DFT results

At the r2SCAN+D3(BJ) level, TiSn₂S₂TeSe₃ (No. 8) shows an enthalpy of formation of -0.7 eV atom⁻¹.

At the GGA-PBEsol level, Sr₃CaSc₂Ag₈Ge₆ (No. 42) shows an enthalpy of formation of -0.4 eV atom⁻¹.

At the PET-OMat-S (machine-learned potential) level, Co₂AgAl (No. 156) shows an enthalpy of formation of 0.1 eV atom⁻¹.

According to WC, AgInS₂ (No. 33) (remark: doubtful: it includes the strain energy of another functional's geometry) has an enthalpy of formation of -0.4 eV atom⁻¹.

At the AM05 level, Ti2MnRh2AuAlGa (I212121) (remark: doubtful: it includes the strain energy of another functional's geometry) shows an enthalpy of formation of -0.7 eV atom⁻¹.

At the GGA-PBEsol level, PdZn₅ (No. 189) shows an enthalpy of formation of -0.2 eV atom⁻¹.

According to PET-OMAD-S (machine-learned potential), Mg2GaAl2 (P2/m) has an enthalpy of formation of 0.0 eV atom⁻¹.

At the SOGGA11 level, Co₄Al₁₃ (No. 58) (remark: doubtful: it includes the strain energy of another functional's geometry) shows an enthalpy of formation of -0.4 eV atom⁻¹.